Simulation summary

Q: What does DFT (PBEsol) give for the band of the Si-O stretch of O bonded to Hf and Si (mixed with the antisymmetric Hf-O stretch of O bonded to Hf and Si; the 2nd highest in wavenumber of 3 such; one mode per cell) at the reacting site after the step O-H* + (O)2HfCl2* → (O)3HfCl* + HCl (earlier: HfCl4 binds at O-H and loses Cl as HCl, then the grafted group loses Cl as HCl to another O-H) on OH-terminated amorphous SiO2 (4.1 OH nm⁻²) (cell area 1.5 nm²) (remark: one small patch, and a learned potential made the glass; the product may have lower forms)?
A: The average bond length for the stretching mode is 1.622 Å.

Task: estimate the DFT (PBEsol) result for the band of the Si-H stretch of SiH bonded to three Si (one mode per cell) at the reacting site after the step Ge2H6(g) → Ge2H5* + H* (at neighbouring atoms of two dimers in one row (bare Si and bare Si)) on bare Si(001)-2×1 (cell area 2.4 nm²) (remark: the product may have lower forms).
Answer: average bond length for the stretching mode 1.510 Å